Within RPBE, the (10-14) face of NdZnGe [No. 194] (remark: on (10−14), C next to Zn, O to Nd) is found to have a dissociation barrier of adsorbed CO2 (RPBE) of 0.61 eV.

The (101) face of Y2GaAs [No. 63] was studied in RPBE (remark: on (101), C next to Ga, O to Y), where its dissociation barrier of adsorbed CO2 (RPBE) equals 0.63 eV.